Calculated properties

formula; symmetry; case; theory; r²SCAN intraband plasma frequency with spin-orbit coupling correction, if any [eV]
Cu2BaKSb2; P4mm, No. 99; -; the bands' velocities (r2SCAN, with PBEsol's spin-orbit correction); 2.39
WRhPt; Imm2; spin-orbit: if heavy; the bands' velocities (r2SCAN, with PBEsol's spin-orbit correction); 6.23
BiIn2Te; P4/mmm, No. 123; spin-orbit: if heavy; the bands' velocities (r2SCAN, with PBEsol's spin-orbit correction); 5.57
ordered Hf0.5Zr0.5N; P63/mmc, No. 194; spin-orbit: if heavy; the bands' velocities (r2SCAN, with PBEsol's spin-orbit correction); 1.67